DFT results

## CuGePS (space group R3m)
PET-OMAD-S (machine-learned potential) results
Voigt–Reuss–Hill shear modulus: 36.62 GPa
Young's modulus (Voigt–Reuss–Hill average): 96.03 GPa
second-order elastic constant C11: 133.4 GPa
second-order elastic constant C12: 58.79 GPa
second-order elastic constant C13: 52.53 GPa
second-order elastic constant C33: 170.3 GPa